Within rev-vdW-DF2, Al(CH2CHCH2)Cl(ads) → AlCl(ads) + CH2CHCH2(ads) on mixed-terminated (Al/Co) CoAl(110) (remark: this method missed its lab check) is found to have an intrinsic activation energy of the surface step, from the adsorbed reactant of 0.11 eV.
Within scalar-relativistic r2SCAN, an isolated pair of neutral F and Tc atoms (lowest electronic state found, spin-unrestricted) is found to have a ⟨S^2⟩ at 0.5 Å separation of 2.01, a ⟨S^2⟩ at 0.6 Å separation of 0.00, a ⟨S^2⟩ at 0.7 Å separation of 0.00, a ⟨S^2⟩ at 0.8 Å separation of 0.00, a ⟨S^2⟩ at 0.9 Å separation of 0.00 and a ⟨S^2⟩ at 1 Å separation of 0.00.
Within transition-state theory on PBEsol, a single Rh adatom on Rh(111) with Au in a quarter of its top layer (remark: not checked against measurements; functionals disagree on its spin; the added element's arrangement is assumed) is found to have a surface-diffusion hop rate per path, lowest-barrier direction, 25 °C of 1.0 s⁻¹, a surface-diffusion hop rate per path, lowest-barrier direction, 100 °C of 300 s⁻¹, a surface-diffusion hop rate per path, lowest-barrier direction, 250 °C of 200000 s⁻¹ and a surface-diffusion hop rate per path, lowest-barrier direction, 400 °C of 7.1e+06 s⁻¹.
the electron-induced dipolar dissociation of gaseous HfCl4(AsH3) into Cl⁻ and HfCl3(AsH3)⁺ was studied in r2SCAN-D4//ωB97X-D3(BJ) (remark: not checked against measurements), where its thermodynamic energy threshold E_thr at 0 K equals 7.68 eV.